Computed values

[PBEsol] β-CrRbCl3(100) surface, 18.0 Å thick film (remark: not the ground state): electron affinity = 3.06 eV
[HISS] Sn3CdSe4(10-10) surface (space group R-3m), 3.6 Å thick film: calculated smallest direct gap = 0.967 eV
[r2SCAN] InPd4Sb3, (010) film, about 11 Å thick (on the ordered crystal's own axes), with Bi for the outermost Sb (remark: doubtful): density of states within about 0.2 eV of the Fermi level = 0.481 states/eV per atom
[r2SCAN] Sn2NiPd9 (space group P4/mmm), Cd_Pd center (site 2 of 4), 2.78% Cd doping: density of states within about 0.4 eV of the Fermi level = 0.649 states/eV per atom, spin polarisation near the Fermi level = -22.50 %, largest spin moment on one atom = 1.286 μB
[optB86b-vdW] Mo2S3Te (space group Pmc21), neutral Mo-on-Te antisite, 24-atom cell: net spin moment of the cell = 2.001 μB, largest spin moment on one atom = 1.769 μB
[HISS] Hf5S7Se3, Br_S center (site 6 of 7) in a sheet, 1 out of 14 (remark: doubtful): net spin moment of the cell = 0.000 μB, largest spin moment on one atom = 0.062 μB
[HSE06] BiMnCuSe3(100) surface (space group P21/m), 15.1 Å thick film (remark: not the ground state): electron affinity = 4.13 eV
[HSE06] Ir3CoRh4Mn4Si4 (space group P-43m): calculated band gap = 0.00 eV
[PBEsol] ScY2Mg, (110)-oriented film, ~7 Å thick, outermost Mg replaced by Ag: work function = 3.02 eV
[rVV10] W2Te5Se (space group P1): density of states within about 0.4 eV of the Fermi level = 0.467 states/eV per atom, energy of mixing from WTe3 and WSe3 in the Cmcm structure = 15.03 meV/atom
[BEEF-vdW] Ni2Co5Mn3(110) surface (space group P4/mmm), 3.4 Å thick film (remark: not the ground state): magnetic moment = 2.17 μB/atom
[SevenNet-l3i5 (machine-learned potential)] AuBa2N(11-20) surface (space group R3m), 4.0 Å thick film: surface energy = 0.24 J/m2
[r2SCAN] Cu3Ag2 (space group P4/nmm), Zn_Ag center (13-fold site), 1 out of 16: density of states within about 0.4 eV of the Fermi level = 0.284 states/eV per atom
[r2SCAN] HfMn (space group Fd-3m): density of states within about 0.4 eV of the Fermi level = 1.103 states/eV per atom
[r2SCAN+SOC] ZnTe (space group F-43m), V substituting for Zn, 25% V: net spin moment of the cell = 3.006 μB, largest spin moment on one atom = 2.603 μB, largest orbital moment on one atom, in size = 0.010 μB
[SOGGA11] ZnMoO4 (space group P2/c), Sb substituting for Mo, 1 in 4 (remark: doubtful: it includes the strain energy of another functional's geometry): substitution energy = 4.45 eV
[PET-OMAD-S (machine-learned potential)] AuLuSi (space group P-6m2), Ge_Si center, 1 out of 8: substitution energy = -0.32 eV
[HSEsol] AlPtCa (space group P4/nmm): density of states within about 0.4 eV of the Fermi level = 0.379 states/eV per atom
[EAM (force field)] Ag3Pt (space group C2/m): volume = 15.9 Å³/atom
[PBEsol] SnNiBa (space group P213): volume = 26.8 Å³/atom
[GAM] Ga2Al (space group P4/mmm), (001) surface, 18.4 Å film: calculated band gap = 0.00 eV
[PBEsol+U] UOS (space group P4/nmm): largest spin moment on one atom = 1.712 μB [measured: ordered moment = 2 μB (PbFCl type, for U)]
[HSE06] Ir2Ta (space group Pnma): density of states within about 0.4 eV of the Fermi level = 0.340 states/eV per atom
[vdW-DF2] half-Heusler RhMnSb(110) surface, 8.5 Å thick film: work function = 4.76 eV
[HSE06] Sn2Mo (space group I4/mcm), Cd_Sn center, 1 out of 16: density of states within about 0.4 eV of the Fermi level = 0.316 states/eV per atom
[HSE06] Na2KCs3P3H3 (space group R3): formation energy = -0.36 eV/atom
[LDA] Ge2Bi2S5 (space group P-3m1), atomically thin sheet, 2-layer: cleavage energy = 0.26 J/m2
[HSE06] PdLa (space group P21/m): volume = 25.8 Å³/atom
[PBEsol] In3Se(10-10) surface (space group R-3m), 3.4 Å thick film: calculated band gap = 0.00 eV
[HSE06+D3(BJ)] Ga8BiSe7 (space group C2/m), close pair: calculated gap between filled and empty levels = 0.534 eV
[PBEsol] Eu2OI2 (space group Ibam), Cl_O center, 1 out of 6: lattice constant a = 7.302 Å, lattice constant b = 12.44 Å, lattice constant c = 6.494 Å, mean distance from the doped site to its 4 nearest neighbours = 2.832 Å, change in volume per atom = 3.109 %
[r2SCAN+SOC] thortveitite-type In2Si2O7, Te_In center, 1 out of 10 (remark: doubtful: a missing or small moment may come from starting with too little spin, or none): calculated widest gap near the Fermi level = 2.444 eV, calculated gap between filled and empty levels = 0.000 eV